Computed values

Calculations on an O-vacancy–H complex near the interface of SiO<sub>2</sub> on Si<sub>0.25</sub>Ge<sub>0.75</sub>(001) at its own relaxed lattice constant (0.0 angstroms inside the SiO<sub>2</sub> (amorphous) from interface 1) with DFT-HSE06 (remark: one site in one model; shallow levels aren't counted) yield a stable charge with the Fermi level at the VBM of Si0.25Ge0.75 of 1 e and a stable charge with the Fermi level at the CBM of Si0.25Ge0.75 of -1 e.